Simulation summary

| Compound | Symmetry | Method | Result |
|---|---|---|---|
| NbTaCSi | R3m | PW91 | DOS within ~0.2 eV of EF 0.682 states/eV per atom; average band velocity magnitude at EF 4.907 10⁵ m/s |
| BaSrHfSnO6 | Pmmm | DFT-PBEsol | theoretical bandgap energy 3.52 eV |